DFT results

Q: What does HSE06+rVV10 on r2SCAN+rVV10 geometries give for single Zr atom on freestanding monolayer h-BN with one B vacancy (adatom at its adsorption site, supercell with 71 sheet atoms)?
A: The E_HOMO vs. vacuum level on the side with the atom is -3.65 eV and the lowest unoccupied level relative to vacuum on the atom side is -1.87 eV.